DFT results

| Crystal | System | Functional | Remark | Result |
|---|---|---|---|---|
| aqueous reaction Si(NHSiH3)2(NH2)-NHSiH3 + HF + H3O⁺ (Si–N cleavage, silicon nitride cluster model) | 3 further explicit waters, etchant at 1 mol/L, its parts already together, associative path | PBE0-D3(BJ)/SMD//B3LYP-D4 | this method missed its lab check; probably overstates the barrier, as another protonated group would leave first; ωB97M-V's Si-N barriers are far below those from measured etch rates | activation free energy at 25 °C (largest rise from the reactants or any earlier minimum) 32.6 kJ/mol; log10 of the Eyring rate constant per bond (s⁻¹) at 25 °C and 1 M preassociated etchant 7.1 |
| neutral aqueous hydrolysis of Si(SiH3)3-H (a molecular model of silicon) at the Si–H bond | 3 further explicit waters, in pure water, an alternative to the lowest path found, direct path with no adduct | r2SCAN-D4/SMD//B3LYP-D4 | this method missed its lab check | activation free energy at 25 °C (largest rise from the reactants or any earlier minimum) 132.9 kJ/mol |
| H2SO4-assisted hydrolysis of the Si–N bond in the silicon nitride cluster model Si(NH2)2(OH)-NHSiH3 in aqueous solution | 3 further explicit waters, etchant at 1 mol/L, its parts already together, associative path | ωB97M-V/C-PCM//B3LYP-D4 | this method missed its lab check; probably overstates the barrier, as another protonated group would leave first; ωB97M-V's Si-N barriers are far below those from measured etch rates | activation free energy at 25 °C (largest rise from the reactants or any earlier minimum) 45.2 kJ/mol; log10 of the Eyring rate constant per bond (s⁻¹) at 25 °C and 1 M preassociated etchant 4.9 |
| cleavage of the Al–O bond by H2O2 (O–O bond retained) in water for the AlF2(H2O)-OAl(OH)2(H2O) cluster model of Al2O3 | 3 further explicit waters, etchant at 1 mol/L, a path on which the metal first binds the new group | LC-ωPBE-D3(BJ)/SMD//B3LYP-D4 | this method missed its lab check; the metal has fewer neighbors than in many solids, so may react far more easily than its film; the metal may hold too few waters; ωB97M-V's barriers on metals are below measured ones; forms with a further bridge, which can be much lower, were left out | activation free energy at 25 °C (largest rise from the reactants or any earlier minimum) 52.0 kJ/mol; log10 of the per-bond transition state theory rate in s⁻¹ at 25 °C in 1 M etchant 3.7 |